## CaAuCd (Pnma), r2SCAN structure, axes b < a < c
r2SCAN + SOC + Boltzmann transport with a constant relaxation time results
remark: the same calculation in r2SCAN missed its lab check on Hall coefficients for a constant mean free path; a component's sign depends on the scattering that is assumed
ordinary low-field Hall coefficient RH for B ∥ a at 295 K (negative for electrons): 4.69 ×10⁻¹⁰ m³/C
normal Hall coefficient at 295 K (low field along b, negative for n-type conduction): -2.91 ×10⁻¹⁰ m³/C
ordinary weak-field Hall coefficient at 295 K with the field along the c axis (negative for electron-like carriers): 1.70 ×10⁻¹⁰ m³/C
ordinary RH at 295 K (low-field limit, directional average, negative if electron-like): 1.16 ×10⁻¹⁰ m³/C

## LaNi (Cmcm), axes a < c < b
PBEsol + Boltzmann transport with electron-phonon scattering results
remark: the same calculation in r2SCAN missed its lab check on Hall coefficients for a constant mean free path; so anisotropic that a polycrystal's value can lie far from the mean
ordinary low-field Hall coefficient RH for B ∥ a at 295 K (negative for electrons): -1.63 ×10⁻¹⁰ m³/C
normal Hall coefficient at 295 K (low field along b, negative for n-type conduction): 0.683 ×10⁻¹⁰ m³/C
ordinary weak-field Hall coefficient at 295 K with the field along the c axis (negative for electron-like carriers): -0.439 ×10⁻¹⁰ m³/C
ordinary RH at 295 K (low-field limit, directional average, negative if electron-like): -0.462 ×10⁻¹⁰ m³/C
Hall mobility μH limited by electron-phonon scattering (T = 295 K, from orientationally averaged quantities): 1.4 cm² V⁻¹ s⁻¹

## HfReSi (P-62m), r2SCAN structure
r2SCAN + SOC + Boltzmann transport with a constant mean free path results
remark: the same calculation in r2SCAN missed its lab check; so anisotropic that a polycrystal's value can lie far from the mean
ordinary low-field Hall coefficient RH for B ∥ a at 295 K (negative for electrons): 13.5 ×10⁻¹⁰ m³/C
ordinary weak-field Hall coefficient at 295 K with the field along the c axis (negative for electron-like carriers): 14.4 ×10⁻¹⁰ m³/C
ordinary RH at 295 K (low-field limit, directional average, negative if electron-like): 13.8 ×10⁻¹⁰ m³/C

## CaAuBi (F-43m)
r2SCAN + Boltzmann transport with electron-phonon scattering results
remark: this method missed its lab check on Hall coefficients for a constant mean free path; without dispersion, so weakly bound layers or chains may lie too far apart
low-field Hall coefficient R0 at T = 295 K: -42.3 ×10⁻¹⁰ m³/C
phonon-limited μH(295 K): 120 cm² V⁻¹ s⁻¹